First-principles data

gaseous BH(NMe3), name: hydrido(trimethylamine)boron by binary-encounter-Bethe (BEB) theory on G0W0 levels//ωB97X-D3(BJ) (remark: not checked against measurements; a ground state's spin is unsure) -> total ionization cross section at an incident electron energy of 8 eV 0.952 Å², total ionization cross section at an incident electron energy of 10 eV 1.88 Å², total ionization cross section at an incident electron energy of 12 eV 2.62 Å², total ionization cross section at an incident electron energy of 15 eV 3.83 Å², total ionization cross section at an incident electron energy of 20 eV 6.74 Å², total ionization cross section at an incident electron energy of 30 eV 11.1 Å²
monoclinic zirconia, Ag_Zr defect, net spin 1 μB at charge +2 and 0 μB at charge +1, in a metastable form at charge +1 by r²SCAN (remark: the same atoms are lower as another defect; one charge would lose its carrier to a band; such values missed their lab check) -> effective harmonic phonon energy of the q = +2 potential energy curve in the +2/+1 configuration coordinate diagram 27 meV, reorganization energy in charge state +1, from the optimized geometry of charge state +2 0.84 eV, Huang–Rhys factor for lattice relaxation after the charge-state change +2 → +1, evaluated in charge state +1 19, effective harmonic phonon energy of the q = +1 potential energy curve in the +2/+1 configuration coordinate diagram 37 meV, PL FWHM (0 K, electron capture, initial charge +2) 0.52 eV